DFT results

formula & symmetry & system & functional & remark & lowest resonance frequency in phonon scattering from the phase shifts, including broad resonances [THz] \\
\hline
zinc-blende AlAs & F-43m & O on As's site, charge -1, O relaxed off the site & HSE06 (partly with r²SCAN force constants) + T-matrix & not checked against measurements; the defect's scattering is probably a little low; a charged defect's resonance can depend on the cell's size & 4.5 \\
α-Al2O3 & R-3c & C on Al's site, charge +1, C relaxed off the site & r²SCAN + T-matrix & not checked against measurements; the defect's scattering is probably a little low; a charged defect's resonance can depend on the cell's size & 7.7 \\
cubic BN (boron nitride) & No. 216 & tungsten replacing boron, neutral, 1 unpaired electron & HSE06 (partly with r²SCAN force constants) + T-matrix & not checked against measurements; leaves out scattering by the defect's spin or reorientation; from a small supercell, whose images affect the defect strongly; the force constants are rough & 2.5 \\
zincblende Ge$_{0.5}$Si$_{0.5}$ & - & erbium replacing silicon, ordered model, charge -1, Er relaxed off the site & r²SCAN + T-matrix & not checked against measurements; the real, disordered material conducts heat much less well; rough, as an atom is too loosely held to be harmonic & 0.94 \\
germanium-I & - & substitutional niobium dopant, neutral, 1 unpaired electron, Nb relaxed off the site, like an interstitial beside a vacancy & r²SCAN + T-matrix & not checked against measurements; leaves out scattering by the defect's spin or reorientation; rough, as its electronic state depends on the k-points & 1.6 \\
alpha-gallium sesquioxide & - & antimony replacing gallium, neutral & r²SCAN + T-matrix & not checked against measurements & 3.2 \\
C & Fd-3m & Mg on C's site, charge -2 & PBEsol (partly with r²SCAN force constants) + T-matrix & not checked against measurements; from a small supercell, whose images affect the defect strongly & 9.2 \\
cubic boron monoarsenide & - & cobalt in an interstitial position, charge +1, 2 unpaired electrons & HSE06 (partly with r²SCAN force constants) + T-matrix & not checked against measurements; leaves out scattering by the defect's spin or reorientation; from a small supercell, whose images affect the defect strongly & 4.7 \\
3C-SiC & F-43m & Na on C's site, charge +2, 1 unpaired electron, Na relaxed off the site & r²SCAN + T-matrix & not checked against measurements; the defect's scattering is probably a little low; a charged defect's resonance can depend on the cell's size; leaves out scattering by the defect's spin or reorientation; rough, as an atom is too loosely held to be harmonic & 1.7 \\
monoclinic hafnium(IV) oxide & No. 14 & iron replacing hafnium, charge -1, 5 unpaired electrons & r²SCAN + T-matrix & not checked against measurements; the defect's scattering is probably a little low; a charged defect's resonance can depend on the cell's size; leaves out scattering by the defect's spin or reorientation; the host's anharmonic force constants fit less well than usual & 8.1 \\